Computed values

CsBO2 (R-3c)
functional: HSE06
calculated least direct gap: 5.51 eV
calculated band gap with spin-orbit coupling: 5.50 eV

minyulite (KAl2(PO4)2F·4H2O)
functional: HSE06+D3
calculated least direct gap: 7.08 eV
density: 2.53 g/cm³
energy above competing phases: -5 meV/atom
experiment: density = 2.44 g/cm³ (orthorhombic)